Computed values

PBEsol run on Si: silicon with 1 F, 1 Sb and 1 Si added, structure 034a7c finished: energy change from the start = 0.06 eV
PBEsol run on Ru: the Ru(0001) surface with 1 N, 1 O, 1 Ru and 1 H added, structure 5f19ea finished: energy change from the start = -0.13 eV
r2SCAN meta-GGA run on MgO: MgO with 1 B, 1 O and 2 H added, and 2 Mg removed, in charge state −1, structure 0c2d95 finished: energy change from the start = -7.73 eV
PBEsol run on ZrO2: monoclinic ZrO2 with 2 H added, structure af5433 finished: energy change from the start = -1.51 eV
r2SCAN meta-GGA run on HfO2: polar orthorhombic HfO2 with 1 La, 1 O, 1 Y and 2 H added, and 2 Hf removed, in charge state −2, structure ff9621 finished: energy change from the start = -0.79 eV
PBEsol run on In2O3: In2O3 with 1 Al, 1 N and 2 H added, and 1 In removed, in charge state −1, structure 30bd1e finished: energy change from the start = -3.46 eV
PBEsol run on CdTe: CdTe with 1 In and 1 P added, and 1 Cd and 2 Te removed, in charge state −2, structure 1dc9ef finished: energy change from the start = 0.15 eV
PBEsol run on Al2O3: α-Al2O3 with 2 C, 1 O and 1 Si added, and 3 Al removed, in charge state +1, structure 09baca finished: energy change from the start = 0.35 eV
PBEsol run on AlN: AlN with 1 C, 1 Sc and 3 H added, and 1 Al removed, structure 23552a finished: energy change from the start = 0.14 eV
PBEsol run on SiO2: α-quartz with 1 N added and 2 O removed, in charge state +1, structure 54db10 finished: energy change from the start = 0.47 eV
PBEsol run on GaN: the GaN(10−10) surface with 2 O and 1 H added, and 1 N removed, structure 67cbb0 finished: energy change from the start = 0.37 eV
r2SCAN meta-GGA run on MoS2: monolayer MoS2 with 4 O added, structure 7ad97c finished: energy change from the start = -6.77 eV
PBEsol run on Cu: the Cu(111) surface with 1 F and 2 S added, structure 42935e finished: energy change from the start = -0.29 eV